Computed values

TeSePtS6 in Cm was studied in rVV10 (remark: doubtful: the cell and its end members may not have kept one structure), where its Te₂PtS₆–Se₂PtS₆ mixing energy (C2/m endmembers as reference) equals 6.547 meV/atom.